DFT results

RbAu3S2 in P-3m1
functional: B1WC
calculated lowest direct band-gap energy E_dir: 3.170 eV

Al5C3N in P63mc, -3% biaxial strain in the (10-10) plane
functional: evGW0@r2SCAN
calculated lowest direct band-gap energy E_dir: 2.280 eV

Zn2AlBiO6 in R3, -2% (11-20) biaxial strain
functional: MVS
calculated lowest direct band-gap energy E_dir: 1.934 eV

ZrAuGa in F-43m, uniaxial [001] strain of +1.5%
functional: r2SCAN meta-GGA
calculated lowest direct band-gap energy E_dir: 0.811 eV